DFT results

We ran binary-encounter-Bethe (BEB) theory on Hartree-Fock orbitals with an ωB97M-V threshold on gaseous GaMe(OSiH3) (name: methyl(siloxo)gallium) (remark: not checked against measurements) and found that its total electron-impact ionization cross section at 8 eV is 0.0155 Å², its total electron-impact ionization cross section at 10 eV is 0.274 Å², its total electron-impact ionization cross section at 12 eV is 0.544 Å², its total electron-impact ionization cross section at 15 eV is 1.61 Å², its total electron-impact ionization cross section at 20 eV is 4.15 Å² and its total electron-impact ionization cross section at 30 eV is 7.72 Å².
We ran LAK on r2SCAN geometries on a Zn atom (neighbours O at 1.91, 1.97 and 1.99 Å; nearest metal In at 3.00 Å; 1.96 Å from the defect) at an O vacancy holding one H (charge 0; as H on metal; the missing O was bonded to 1 In, 1 Ga and 1 Zn; nearest metals In at 1.8 Å, Zn at 2.0 Å, Ga at 2.3 Å, In at 3.7 Å and Zn at 4.1 Å) in low-density non-crystalline InGaZnO4 (mass density 4.75 g/cm³) (remark: a learned potential made the glass; this form is never the stable one in HSE06) and found that its net s spin on the atom (in its PAW sphere) is 0.017 electrons, its net p spin on the atom (in its PAW sphere) is 0.025 electrons and its net d spin on the atom (in its PAW sphere) is 0.010 electrons.
We ran DD-r2SCAN on interstitial Ta in monoclinic HfO2 (space group P21/c) (net spin 1 μB at charge +2 and 0 μB at charge +1) and found that its mass-weighted displacement ΔQ between the charge states (+2/+1) is 2.53 amu^½ Å and its largest displacement of an atom between the charge states (+2/+1) is 0.13 Å.
When acetic acid adsorbed on bare bixbyite In2O3(111) (adsorbed as the whole molecule, 0.56 per square nanometre) is calculated with r2SCAN+rVV10 (remark: at best metastable, as a reacted form is lower in r2SCAN+rVV10), the adsorption energy (negative if bound) is -1.12 eV.
We ran r2SCAN on HSE06 geometries on a complex of a substitutional N dopant and a substitutional Al dopant (N_Si–Al_Si) in Si-I (charge -1, spin 1/2, about Cs symmetry, nucleus: Si with 4 Si at 2.35 to 2.36 Å, 5.84 Å from the atom with the most spin, mean of 2 alike) and found that its net spin on the atom (in its Voronoi cell) is 0.019 electrons.
When the reaction O-H* + HfCp2Cl2 → O-Hf(C5H5)2Cl* + HCl (HfCp2Cl2 = dichlorobis(cyclopentadienyl)hafnium) on β-Si3N4(0001) with surface group densities of 6.0 nm⁻² (OH) and 6.0 nm⁻² (NH) (1.50 nm² supercell, gas pressure 10 Pa) is calculated with transition-state theory on ωB97M-V//r2SCAN+rVV10 (remark: not checked against measurements; the slab has a lower form), the Arrhenius activation energy of desorption of the gaseous product (250 °C) is 0.25 eV and the log10 of the rate constant of desorption of the gaseous product in s⁻¹ (250 °C) is 12.7.
We ran r2SCAN on r2SCAN+rVV10 geometries on the reaction Si-O + H2 → Si-H + H-O of one molecule with one Si-O bond in organosilicate glass (SiCOH) with CH3/Si = 1 (Si22C22O33H66 model) (scission of one 1.63 Å bond chosen for its low-lying transition state, with 3 O and 1 C around the attacked silicon and 2 Si subtending 132° at the leaving oxygen) (remark: not checked against measurements; the glass is a bond-switching model) and found that its energy of the molecule beside the bond before it reacts (relative to the free gas and the empty glass) is -0.03 eV.
When near-surface H diffusion into the Si-terminated CoSi2(111) slab (2.0 H atoms/nm², from the lowest-energy site within 2.58 Å below the surface to the lowest-energy site at a depth of 2.58–5.16 Å) is calculated with RPBE on rescaled rev-vdW-DF2 geometries (remark: not checked against measurements; the thin clean slab is slightly more stable with its upper planes slid), the overall barrier (without zero-point energy) is 0.30 eV.
When the reaction Cu(iPr-amd)* → Cu(CH3CH(CH2)NC(CH3)NCH(CH3)CH3)* + H* on Al-terminated θ-CuAl2(001) precovered with 6.6 CH3 per nm² (1.83 nm² cell, iPr-amd: N,N'-diisopropylacetamidinate) is calculated with RPBE//rev-vdW-DF2 (remark: the surface itself rearranges; the layer rearranges into a higher form than its reference, and a lower one may exist), the activation barrier from the adsorbed reactant is 1.96 eV, the energy of the transition state relative to the gas-phase reactant is 1.61 eV and the energy of the transition state less that on the clean surface, both relative to the gas is 2.89 eV.
When a single S-for-Ru substitution in the uppermost atomic plane of Ru(0001) is calculated with rev-vdW-DF2, the height of S above the clean surface's top atoms is 0.24 Å, the displacement of S from the lattice site is 0.60 Å, the distance from S to the nearest Ru is 2.39 Å, the Bader charge of S is -0.54 e and the largest displacement of a host atom is 0.15 Å.
When CH3CHCH2 adsorbed on Mo/N-terminated β-Mo2N(001) is calculated with rev-vdW-DF2 (remark: this method missed its lab check on binding energies), the harmonic free energy of adsorption at 10 Pa (200 °C) is -0.22 eV, the harmonic free energy of adsorption at 10 Pa (300 °C) is 0.07 eV and the harmonic free energy of adsorption at 10 Pa (400 °C) is 0.35 eV.
We ran r2SCAN+rVV10 on HfCl4 adsorbed on amorphous SiO2 surface with an OH density of 4.1 nm⁻² (1.45 nm² supercell) (remark: one patch of a glass that a learned potential made; the slab has a lower form) and found that its change in the cell's dipole moment on adsorption (positive if its positive end points outward) is -0.67 e Å, its zero-point correction to the adsorption energy is 0.04 eV and its harmonic entropy of adsorption (250 °C, 1 bar) is -182 J/(mol K).
When a freestanding 1.86 nm thick membrane with (111) surface orientation, made of Cu (space group Fm-3m, #225) (slab of 9 atomic layers, ordered O adlayer (9 atoms/nm²) on the top surface, 300 K, transport along [10-1]) is calculated with r2SCAN (remark: not checked against measurements; magnetic here, unlike the bulk, perhaps spuriously; functionals differ widely on its moments), the ballistic conductance per width is 19.6 G₀/nm, the ballistic conductance per cross-sectional area is 0.818 ×10¹⁵ S/m², the ratio to the bulk's ballistic conductance per area is 0.697, the ratio to the bulk's conductivity (at the same constant relaxation time) is 0.517, the share of the ballistic conductance in the majority spin channel is 51 % and the ratio to the clean film's ballistic conductance (along the same crystal direction) is 0.690.
We ran r2SCAN+rVV10 on polar orthorhombic (Pca21) ZrO2 with Y on 6.25% of the cation sites and Ta on 6.25% of the cation sites (-2% biaxially strained (001) film, disorder represented by a single Zr28Y2Ta2O64 SQS, concerted polarization flip via Pbcm as the oxygens pass between cations from one side of their plane to the other) (remark: this method missed its lab check; real films switch at far lower fields) and found that its intrinsic coercive field from the path's steepest slope (forward) is 14.1 MV/cm and its intrinsic coercive field from the path's steepest slope (backward) is 14.1 MV/cm.
We ran r2SCAN on interstitial N at the (131) twin boundary in C54 TiSi2 (one solute atom per 0.73 nm², with a the shortest axis and c the longest) (remark: not checked against measurements) and found that its Rice-Wang change in the work of separation per solute atom (negative if embrittling) (solute at its most stable site on either fracture surface) is -1.17 eV, its change in the work of separation per area (solute at its most stable site on either fracture surface) is -0.26 J/m² and its free-surface segregation energy from an interstitial site in bulk TiSi2 (negative if bound) (solute at its most stable site on either fracture surface) is -2.17 eV.
We ran RPBE//rev-vdW-DF2 on the reaction tmm* + O* → CH2C(CH)CH2* + OH* on Mo(111) (tmm: trimethylenemethane) and found that its activation barrier from the separately adsorbed reactants is 1.14 eV.